## LaPtAu2 [C2/c], pressure: 4.5 GPa
PBEsol results
calculated band gap: 0.00 eV

## Ge4SiC5 [Cm], +0.5% uniaxial strain parallel to [010]
r2SCAN results
remark: doubtful
density of states within about 0.2 eV of the Fermi level: 0.093 states/eV per atom